DFT results

[r2SCAN+rVV10] bare RuAl(110), surface Ru atom (bonded to 6 Al and 4 Ru, and to Cl of the adsorbate; 0.1 Å above the adsorbate-free surface's top heavy atom; one of 2 alike) beside reacted AlMe2Cl (split into C2H6Al (on Ru) and Cl (on Al and Ru)), coverage 1.00 per nm² (remark: other products may be lower): shortest bond length Ru-Al = 2.52 Å, longest bond length Ru-Al = 2.68 Å, shortest bond length Ru-Ru = 2.90 Å, longest bond length Ru-Ru = 3.04 Å, bond length Ru-Cl (to the adsorbate) = 2.51 Å